Simulation summary

| Formula | System | Theory | Remark | Huang-Rhys parameter for charge state -1, from the relaxed geometry of charge state -2 | Energy of the effective phonon mode at charge -1, 1D configuration coordinate for the -1/-2 transition [meV] | Energy of the effective phonon mode at charge -2, 1D configuration coordinate for the -1/-2 transition [meV] |
|---|---|---|---|---|---|---|
| monoclinic hafnium(IV) oxide | Co interstitial, spin-polarized, total moment 0 μB at charge state -1 and 1 μB at charge state -2 | HSE06 | a lower electronic state was found; one charge is never the lowest (negative U); one vibration describes it poorly; such values missed their lab check | 78 | 40 | 26 |